ordered Sn0.5Ge0.5Te (R3m), temperature: 600, bands: hse06, carriers: holes, doping: 19 / r2SCAN's bands fitted to HSE06's (without spin-orbit coupling) / Eg (HSE06) of the input bands 0.57 eV